First-principles data

rev-vdW-DF2 predicts that the reaction SiF3N(CH3)2* → N(CH3)2* + SiF3* on Ni/Si-terminated NiSi(010) (axes b < a < c) has a N-Si bond length in the transition state (breaking bond) of 1.93 Å, a magnitude of the imaginary frequency at the transition state in the rigid-slab approximation of 65 1/cm, a net atomic Bader charges summed over the adsorbate in the transition state of -0.45 e and a ΔE_ZPE‡ for the forward reaction of -0.02 eV.